Task: estimate the DFT (PBE) result for Zn4MgSSe4 (R3m).
Answer: direction-averaged hole mass mh (harmonic mean) 0.310 mₑ

Q: What does DFT (PBE) give for Al2Li2SeS3 (Pm) (remark: doubtful)?
A: The direction-averaged hole mass mh (harmonic mean) is 0.916 mₑ.

Q: What does PBE+D3(BJ) give for ordered Hf0.75Ti0.25S2 (P2/m)?
A: The direction-averaged hole mass mh (harmonic mean) is 0.581 mₑ.

Task: estimate the PBEsol+D3 result for In3Al2GaN6 (indium aluminum gallium nitride) (Cm).
Answer: direction-averaged hole mass mh (harmonic mean) 0.287 mₑ and mixing enthalpy with respect to R3m InGaN2 and R3m InAlN2 -0.962 meV/atom

Task: estimate the DFT (PBEsol) result for Al2Ga3PAs4 (Cm).
Answer: direction-averaged hole mass mh (harmonic mean) 0.167 mₑ

Task: estimate the DFT (PBEsol) result for a freestanding sheet of HfPt2S6 (hafnium platinum sulfide) (P-31m) (number of layers: 2).
Answer: direction-averaged hole mass mh (harmonic mean) 0.969 mₑ

Q: What does DFT (PBE) give for Na4Br3F (Pm-3m) (remark: doubtful)?
A: The direction-averaged hole mass mh (harmonic mean) is 1.856 mₑ.

Q: What does PBE+D3(BJ) give for a sheet of HfZrSe4 (C2/m) (2 layers)?
A: The direction-averaged hole mass mh (harmonic mean) is 0.176 mₑ.

Q: What does rev-vdW-DF2 give for Al12P10SbAs (Amm2)?
A: The direction-averaged hole mass mh (harmonic mean) is 0.399 mₑ.

Q: What does DFT-LDA give for BaSrZr2O6 (barium strontium zirconium oxide) (Fm-3m) (remark: doubtful)?
A: The direction-averaged hole mass mh (harmonic mean) is 1.186 mₑ.

Task: estimate the DFT-LDA result for SbAsS3 (Pmn21).
Answer: direction-averaged hole mass mh (harmonic mean) 1.144 mₑ

Q: What does DFT (PBEsol) give for ScBiAl2O6 (scandium bismuth aluminum oxide) (R3)?
A: The direction-averaged hole mass mh (harmonic mean) is 1.597 mₑ.

Task: estimate the PBE+rVV10L result for ScAlO3 (scandium aluminum oxide) (R3c).
Answer: direction-averaged hole mass mh (harmonic mean) 1.091 mₑ and mixing enthalpy with respect to R-3c Sc2O3 and R-3c Al2O3 32.79 meV/atom

Q: What does DFT (PBE) give for CdMgZn3O5 (cadmium magnesium zinc oxide) (Cm)?
A: The direction-averaged hole mass mh (harmonic mean) is 0.506 mₑ and the mixing enthalpy with respect to Cm CdZn4O5 and Cm CdMg4O5 is -3.982 meV/atom.

Task: estimate the DFT (PBEsol) result for YInAl4N6 (yttrium indium aluminum nitride) (Cm).
Answer: direction-averaged hole mass mh (harmonic mean) 1.333 mₑ

Q: What does DFT (PBE) give for Zn4TeSe3 (P-43m)?
A: The direction-averaged hole mass mh (harmonic mean) is 0.196 mₑ, the isotropic shear modulus μ (Hill approximation) is 26.31 GPa, the E_Hill is 67.61 GPa, the highest Γ-point phonon frequency of the simulation cell is 187.6 cm-1 and the mixing enthalpy with respect to F-43m ZnTe and F-43m ZnSe is 17.40 meV/atom.

Task: estimate the DFT-LDA result for a freestanding sheet of ZrSn2S6 (zirconium tin sulfide) (C2/m) (number of layers: 2).
Answer: direction-averaged hole mass mh (harmonic mean) 0.310 mₑ

Task: estimate the TPSS result for SnGeSi4O12 (C2) (remark: doubtful).
Answer: direction-averaged hole mass mh (harmonic mean) 3.158 mₑ

Task: estimate the r2SCAN+D3(BJ) result for Sn3S2Se4 (C2/m) (remark: doubtful).
Answer: direction-averaged hole mass mh (harmonic mean) 0.475 mₑ

Task: estimate the r2SCAN meta-GGA result for Y7InO12 (yttrium indium oxide) (Pm).
Answer: direction-averaged hole mass mh (harmonic mean) 1.275 mₑ

Task: estimate the DFT (PBE) result for SiAs2O7 (P21/c).
Answer: direction-averaged hole mass mh (harmonic mean) 2.396 mₑ

Q: What does DFT (PBEsol) give for InGaAl2O6 (Cm)?
A: The direction-averaged hole mass mh (harmonic mean) is 2.636 mₑ, the isotropic shear modulus μ (Hill approximation) is 67.72 GPa, the E_Hill is 178.2 GPa, the VRH Poisson's ratio is 0.316, the polycrystalline longitudinal sound velocity is 7.000 km/s and the polycrystalline transverse sound velocity is 3.634 km/s.

Q: What does rev-vdW-DF2 give for a freestanding sheet of 2H-WS2 (number of layers: 3)?
A: The direction-averaged hole mass mh (harmonic mean) is 0.785 mₑ.

Task: estimate the DFT (PBE) result for Zn2GaScIn2O8 (Pm) (remark: doubtful).
Answer: direction-averaged hole mass mh (harmonic mean) 2.035 mₑ